DFT results

Calculations on La2Au(001) surface [Pnma, #62] (thickness t = 14.1 Å) with r2SCAN yield a mean density of states in a window of roughly ±0.2 eV centred on EF of 1.034 states/eV per atom. With PBEsol, we obtain for ThCuPO(100) surface [P4/nmm, #129] (thickness t = 7.7 Å) a mean density of states in a window of roughly ±0.2 eV centred on EF of 0.259 states/eV per atom. Calculations on Fe3As [Pm-3m] with HSE06 yield a mean density of states in a window of roughly ±0.2 eV centred on EF of 0.212 states/eV per atom, a spin polarization around the Fermi energy of 8.09 % and a max. atomic spin moment ms of 3.002 μ_B. With MS-B86bl, we obtain for a sheet of Zr3TaSe7Te [Cm] (1 layer) a mean density of states in a window of roughly ±0.2 eV centred on EF of 0.347 states/eV per atom. With HSE06, we obtain for a (110)-oriented film of HfZrAg2 (~7 Å thick, outermost Zr replaced by Nb) a mean density of states in a window of roughly ±0.2 eV centred on EF of 0.481 states/eV per atom. With r2SCAN, we obtain for Ir3Ni(110) surface [Pmmm, #47] (thickness t = 8.7 Å) a mean density of states in a window of roughly ±0.2 eV centred on EF of 1.194 states/eV per atom. Calculations on CaAuAl2(001) surface [Cmcm, #63] (thickness t = 3.5 Å) with r2SCAN yield a mean density of states in a window of roughly ±0.2 eV centred on EF of 0.807 states/eV per atom. Calculations on hexagonal CoS(10-10) surface (thickness t = 14.3 Å) with rev-vdW-DF2 yield a mean density of states in a window of roughly ±0.2 eV centred on EF of 0.853 states/eV per atom. Calculations on La2AgSn2 [P4/mbm, #127] with HSE06 yield a mean density of states in a window of roughly ±0.2 eV centred on EF of 0.500 states/eV per atom. With PBEsol, we obtain for Mg4Sc5Al(110) surface [P4/mmm, #123] (thickness t = 5.0 Å) a mean density of states in a window of roughly ±0.2 eV centred on EF of 1.501 states/eV per atom. Calculations on NiCuSn2(10-10) surface [P-3m1, #164] (thickness t = 13.9 Å) with HSE06 yield a mean density of states in a window of roughly ±0.2 eV centred on EF of 0.347 states/eV per atom. With N12, we obtain for Ti3CuZn2 [P4/mmm, #123] a mean density of states in a window of roughly ±0.2 eV centred on EF of 1.220 states/eV per atom.